Computed values

rev-vdW-DF2 predicts that a two-dimensional structure of zinc cadmium chloride (Zn3CdCl8) in R-3m, #166 (2L) has an electron affinity of 3.97 eV.

PBEsol+D3(BJ) gives a sheet of As2S3 in P-1 (1 layer) a calculated electronic band gap of 2.15 eV. As measured, bulk As2S3 (amorphous) has an optical gap of 2.32 eV (Tauc plot).